Computed values

| compound | system | functional | remark | solute binding energy at the most stable site relative to an interstitial site in bulk W, negative if bound [eV] |
|---|---|---|---|---|
| O at the Σ7 symmetric tilt grain boundary of bcc W with boundary plane (321) and tilt axis [$\bar{1}$11] | one solute atom per 0.94 nm² | RPBE | the same calculation in r2SCAN missed its lab check | -2.84 |
| O at the coincidence interface of W(001) with TiN(001) | one solute atom per 0.80 nm², matched at 8:9 surface cells, rotated by 45°, TiN strained by -0.2% and -0.2% | PBEsol | not checked against measurements; an idealized interface, with no sites tried inside the TiN | -3.72 |